rock-salt CsCl (Fm-3m), (001) surface, 10.3 Å film
functional: r2SCAN+D3(BJ)
EA: 0.7 eV

ZnSiPAs (Cc), (010) surface, 7.7 Å film
functional: HSE06@PBE
EA: 4.3 eV

ordered GeS0.2Te0.8(010) slab (Cm, No. 8), 8.1 Å film
functional: HSE06@PBE
EA: 3.8 eV

wurtzite magnesium oxide(11-20) slab (P6_3mc, No. 186), 8.3 Å film
functional: r2SCAN+D4
EA: 2.1 eV
measured: MgO (rocksalt, Fm-3m): electron affinity = 0.85 eV (300 K)

magnesium phosphide (Mg3P2) (Pn-3m, No. 224), (111) slab, 3.5 Å film
functional: GGA-PBE
EA: 3.1 eV

ordered GaSe0.875S0.125 (Cm, No. 8), ultrathin sheet, 1 layer
functional: HSE06@PBE
remark: doubtful
EA: 3.5 eV

O5S3W4 (Cm, No. 8), ultrathin sheet, 1 layer
functional: r2SCAN+rVV10
remark: doubtful
EA: 3.9 eV

BaCl2, (001) film, about 9 Å thick, with I for the outermost Cl
functional: LDA
EA: 2.5 eV

SnSiO4 (Pmn21), (100) surface, 8.9 Å film
functional: r²SCAN
EA: 5.7 eV

In3PAsSb (Imm2), (100) surface, 6.6 Å film
functional: GGA-PBE
EA: 4.4 eV

CGeSi2(11-20) slab (P3m1, No. 156), 6.8 Å film
functional: GGA-PBEsol
EA: 4.4 eV

vacancy-ordered double perovskite Cs2TeCl6 (Fm-3m), (111) surface, 6.0 Å film
functional: r²SCAN
EA: 3.2 eV